an SnS-type monolayer of SnS, at +4% biaxial strain, in a form with the cell's two metals shifted opposite ways, on the polar form's lattice by LDA (remark: not checked against measurements) => energy relative to the polar phase 32.87 meV per 4-atom cell
an SnS-type monolayer of GeS, at +4% strain along the armchair axis with the other axis held, in a form with no polar shift, on the polar form's lattice by r2SCAN (remark: not checked against measurements) => energy relative to the polar phase 1244.11 meV per 4-atom cell
an SnS-type monolayer of GeSe, at +2% biaxial strain, in a form with the cell's two metals shifted opposite ways, on the polar form's lattice by r2SCAN (remark: not checked against measurements) => energy relative to the polar phase 221.02 meV per 4-atom cell
SnS-structured monolayer SnTe, at -1% biaxial strain, in a form with the polar displacement turned along the zigzag axis, on the polar form's lattice by r2SCAN (remark: not checked against measurements) => energy relative to the polar phase 19.96 meV per 4-atom cell
SnS-structured monolayer SnSe, at -1% biaxial strain, in a form with the cell's two metals shifted opposite ways, on the polar form's lattice by r2SCAN+rVV10 (remark: not checked against measurements) => energy relative to the polar phase 51.04 meV per 4-atom cell